Computed values

Compound, Space group, System, Theory, Remark, Result
SiFI2 adsorbed on Si/Ti-terminated Ti5Si3(0001), -, -, rev-vdW-DF2, this method missed its lab check; the program warned about an electronic state, "ΔE_form (ref. HF(g), SiH4(g), HI(g), H2(g)) -5.40 eV"
gaseous furan, -, -, binary-encounter-Bethe (BEB) theory on G0W0 levels//ωB97X-D3(BJ), not checked against measurements, incident electron energy at maximum ionization cross section 78 eV
GaN (gallium nitride), -, "Si_{Ga}-Cd_{Ga} pair, charge +1, spin 1/2, about C1 symmetry, nucleus: Ga with 4 N at 1.93 to 1.97 Å, 5.16 Å from the atom with the most spin", r²SCAN on HSE06 geometries, -, ⁶⁹Ga nuclear quadrupole coupling eQV_zz/h 3.42 MHz; spin density integrated over the atom's Voronoi cell 0.002 electrons
cubic lanthanum oxide, Ia-3, "Ca_{La} center, Wyckoff position 24d, coordinated by 6 O at an average distance of 2.45 Å", HSE, r2SCAN misplaces the host's 4f levels; the host's gap may be too narrow; not checked against measurements, (1+/1-) transition level above the valence band 1.03 eV; (1+/1-) transition level below the conduction band 3.92 eV